DFT results

Ru_Ir (8-fold site) in Ti2FeIr2PdAl2 (space group P-4m2) (substitution level 1/8) was studied in SevenNet-0 (machine-learned potential), where its ΔE_sub equals 0.41 eV. Within r2SCAN, Sn_Ge (site 3 of 6) in Ge6Si3C (space group Cm) (substitution level 1/18) is found to have a ΔE_sub of 0.74 eV. Li10ZnAgCu2 (space group C2) was studied in r2SCAN+D3(BJ), where its density of states within about 0.4 eV of the Fermi energy equals 0.328 states/eV per atom and its E_mix (ref. Li5AgCu and Li5ZnCu, both Imm2) equals -4.873 meV atom⁻¹. Within N12, neutral V_Hf in Hf2RuAl3 (space group R-3m) (24-atom host supercell) is found to have a density of states within about 0.4 eV of the Fermi energy of 0.714 states/eV per atom.